Cd$_{4}$SeSPo$_{2}$ (space group Fmm2, No. 42) was studied in r2SCAN-L (remark: doubtful: it includes the strain energy of another functional's geometry), where its energy relative to the I$\bar{4}$ ordering equals 18.74 meV per atom.